* Ti2WRu in P4/mmm, tetragonal: HSE06 computed band gap 0.00 eV
* Hf3FeRh2 in P4/mmm, tetragonal, (110) slab, film 8.8 angstroms in thickness: HSE06 computed band gap 0.00 eV
* CoTeI in Pmmn, sheet, 1 layer: HSE06 computed band gap 0.00 eV
* Co2AlSi2 in P-3m1, trigonal, (10-10) slab, film 13.5 angstroms in thickness: PBEsol computed band gap 0.00 eV